DFT results

| Compound | Case | Theory | Result |
|---|---|---|---|
| third transition state in the aqueous cleavage of the Si-O bond of Si(OH)3-OSn(OH)3 (a cluster model of a silicate of Sn) by H3PO4 | 3 further explicit waters, etchant at 1 mol/L, associative path; at this point: H transfer | B3LYP-D4/C-PCM | length of the Si–O bond to the leaving group 1.691 angstrom; modulus of the imaginary frequency ωi 817 1/cm |
| aqueous Si(OH)2-O in the ring Si(OH)2O(SiH2O)3 | before the bond indicated by the dash is attacked | B3LYP-D4/C-PCM | length of the Si–O bond to the leaving group 1.622 angstrom |
| second transition state of attack by aqueous HF with H3O⁺ on the SiO2 model cluster SiF3-OSi(OH)F2 (Si–O cleavage pathway) | 3 further explicit waters, etchant at 1 mol/L, its parts already together, associative path; at this point: Si-O forms | B3LYP-D4/C-PCM | length of the Si–O bond to the leaving group 1.686 angstrom; modulus of the imaginary frequency ωi 58 1/cm; length of the partially formed Si-O bond 2.824 angstrom; ∠(forming bond, bond to LG) 75 ° |
| third transition state of the Si-O cleavage reaction in the aqueous etching of SiO2 by HF (modeled with the Si(OSiH3)F2-OSiH3 cluster) | 4 further explicit waters, etchant at 1 mol/L, associative path; at this point: H transfer | B3LYP-D4/C-PCM | length of the Si–O bond to the leaving group 1.832 angstrom; modulus of the imaginary frequency ωi 184 1/cm |
| the second transition state in the aqueous cleavage of the Si-O bond of Si(OPO(OH)2)(OSiH3)2-OSiH3 (a cluster model of SiO2) by OH⁻ | 3 further explicit waters, etchant at 1 mol/L, associative path; at this point: Si-O breaks and H transfer | B3LYP-D4/C-PCM | length of the Si–O bond to the leaving group 1.896 angstrom; modulus of the imaginary frequency ωi 694 1/cm |
| first transition state in the aqueous cleavage of the Si-O bond of Si(CH3)2(OH)-OH (a cluster model of a low-k organosilicate) by HF2⁻ | 3 further explicit waters, etchant at 1 mol/L, associative path; at this point: Si-F forms and H transfer | B3LYP-D4/C-PCM | length of the Si–O bond to the leaving group 1.751 angstrom; modulus of the imaginary frequency ωi 139 1/cm; length of the partially formed Si-F bond 2.287 angstrom; ∠(forming bond, bond to LG) 172 ° |
| fourth transition state in the aqueous cleavage of the Si-O bond of Si(OH)3-OSi(OH)3 (a cluster model of SiO2) by water (helped by NH4⁺) | 3 further explicit waters, etchant at 1 mol/L, associative path; at this point: Si-O breaks | B3LYP-D4/C-PCM | length of the Si–O bond to the leaving group 2.176 angstrom; modulus of the imaginary frequency ωi 78 1/cm |
| the first intermediate in the aqueous cleavage of the Si-O bond of Si(OSiH3)(OH)2-OSiH3 (a cluster model of SiO2) by water (helped by H2SO4) | 3 further explicit waters, etchant at 1 mol/L, its parts already together, associative path; at this point: adduct | B3LYP-D4/C-PCM | length of the Si–O bond to the leaving group 1.746 angstrom |
| third transition state in the aqueous cleavage of the Si-O bond of SiF3-OB(OH)2 (a cluster model of borosilicate glass) by HF2⁻ | 3 further explicit waters, etchant at 1 mol/L, associative path; at this point: 2 H transfers | B3LYP-D4/C-PCM | length of the Si–O bond to the leaving group 1.873 angstrom; modulus of the imaginary frequency ωi 618 1/cm |
| the first transition state in the aqueous cleavage of the Si-O bond of SiF3-OSiH3 (a cluster model of SiO2) by HF with acetic acid | 3 further explicit waters, etchant at 1 mol/L, its parts already together, associative path; at this point: Si-F forms and H transfer | B3LYP-D4/C-PCM | length of the Si–O bond to the leaving group 1.598 angstrom; modulus of the imaginary frequency ωi 259 1/cm; length of the partially formed Si-F bond 2.267 angstrom; ∠(forming bond, bond to LG) 82 ° |
| the transition state of the gas-phase reaction Si(CH3)3(OCH3) + HOSiH2OSiH2OH → Si(CH3)3(OSiH2OSiH2OH) + CH3OH | singlet path; second reactant: a molecular model of a pair of neighbouring silanols; surface modeled: silica | ωB97X-D3(BJ) | length of the Si-O bond being cleaved 1.85 angstrom; order of the breaking silicon-oxygen bond from Mayer analysis 0.70; length of the H-O bond being cleaved 1.44 angstrom; order of the breaking hydrogen-oxygen bond from Mayer analysis 0.21; r_Si–O (forming bond) 2.09 angstrom; Mayer bond order of the developing silicon–oxygen bond 0.48 |
| intermediate in the aqueous cleavage of the Si-O bond of Si(CH3)3-OSi(OH)3 (a cluster model of a silylated oxide or low-k film) by OH⁻ | 3 further explicit waters, etchant at 1 mol/L, associative path; at this point: adduct | B3LYP-D4/C-PCM | length of the Si–O bond to the leaving group 1.871 angstrom |
| the second intermediate in the aqueous cleavage of the Si-O bond of Si(OH)2-O in the ring Si(OH)2O(Si(OH)2O)3 (a cluster model of SiO2) by acid hydrolysis with H3O⁺ | 3 further explicit waters, etchant at 1 mol/L, associative path; at this point: adduct | B3LYP-D4/C-PCM | length of the Si–O bond to the leaving group 1.921 angstrom |
| the second intermediate in the aqueous cleavage of the Si-O bond of SiF2-O in the ring SiF2O(SiH2O)3 (a cluster model of SiO2) by water (helped by H3PO4) | 3 further explicit waters, etchant at 1 mol/L, associative path; at this point: adduct | B3LYP-D4/C-PCM | length of the Si–O bond to the leaving group 1.684 angstrom |
| the third transition state in the aqueous cleavage of the Si-O bond of Si(OH)3-OGe(OH)3 (a cluster model of SiGe's oxide) by HF | 3 further explicit waters, etchant at 1 mol/L, associative path; at this point: Si-O breaks | B3LYP-D4/C-PCM | length of the Si–O bond to the leaving group 2.203 angstrom; modulus of the imaginary frequency ωi 110 1/cm |
| third transition state in the aqueous cleavage of the Si-O bond of Si(OH)2F-OSiH3 (a cluster model of SiO2) by HF with acetic acid | 3 further explicit waters, etchant at 1 mol/L, its parts already together, associative path; at this point: Si-O breaks | B3LYP-D4/C-PCM | length of the Si–O bond to the leaving group 2.217 angstrom; modulus of the imaginary frequency ωi 132 1/cm |